Q: What does r²SCAN+rVV10 give for rhombohedral Rh7Si2Y3 (R-3m)?
A: The density ρ is 8.66 g/cc, the energy above the lowest-energy combination of other phases is 39 meV/atom, the energy of cohesion is 6.19 eV/atom and the D(EF) is 0.74 per eV per atom.